Computed values

At the r2SCAN level, triclinic Ca2 Mo1 N3 (P1̄) shows a lattice constant a of 5.766 Å, a lattice parameter b of 5.920 Å and a unit-cell edge length c of 6.494 Å.
According to r2SCAN, a Pb-for-Ga substitution (PbGa) in tetragonal Ga1 Mg4 Rh1 (I4/mcm) (site fraction 1/4) has a lattice constant a of 6.577 Å, a unit-cell edge length c of 10.95 Å, a doped-site bond distance d_avg, averaged over the 10 nearest neighbours of 2.927 Å and a relative change in volume per atom of 3.247 %.